Task: estimate the PBEsol result for In substituting for Ga in AgCuGa (P-6m2) (1 in 12).
Answer: ΔE_sub 0.40 eV